Formula & Space group & Case & Method & Remark & Result \\
\hline
As$_{2}$BaPt$_{2}$ & I4/mmm, tetragonal & neutral Pt vacancy (V$_\text{Pt}$) (4-fold site), pure-element reservoirs, 30-atom supercell & r²SCAN & - & energy of formation -0.11 eV \\
K$_{2}$Li$_{2}$O$_{4}$Pb & C2/m, monoclinic & - & r²SCAN & doubtful & hole effective mass (harmonic mean over directions) 2.930 m_e \\
NiAl2 & Immm & (100) surface, 6.2 Å film & GGA-PBEsol & - & DOS near E$_{F}$ (about ±0.2 eV) 0.392 states/eV per atom \\
Fe$_{6}$Mn$_{3}$Ni$_{2}$Pd & P4mm, tetragonal & substitutional Ge impurity at the Ni site (Ge$_\text{Ni}$) (next to 8 Fe and 4 Mn), sublattice concentration 1/8 & BEEF-vdW & - & DOS near E$_{F}$ (about ±0.4 eV) 1.035 states/eV per atom; near-E$_{F}$ spin polarization -31.42 %; maximum atom-resolved spin moment 3.270 μ_B \\
EuRbS$_{2}$(11$\bar{2}$0) surface & R$\bar{3}$m, rhombohedral & d$_{slab}$ = 4.1 Å & MACE-MPA-0 (machine-learned potential) & - & specific surface energy 0.47 J m-2 \\
iridium monoboride(100) surface & P4/nmm, tetragonal & d$_{slab}$ = 17.1 Å & r2SCAN+SOC & - & DOS near E$_{F}$ (about ±0.2 eV) 0.348 states/eV per atom \\
Ge$_{4}$Lu$_{3}$Sc & Cm, monoclinic & - & r²SCAN & - & mean bond length at the Sc site for 7-fold coordination 2.925 Å; mean bond length at the Lu site for 7-fold coordination 2.934 Å \\
IrLa$_{3}$Ni$_{2}$Zn$_{3}$ & P$\bar{6}$2m, hexagonal & - & vdW-DF-cx & doubtful: it includes the strain energy of another functional's geometry & formation enthalpy -0.39 eV/atom \\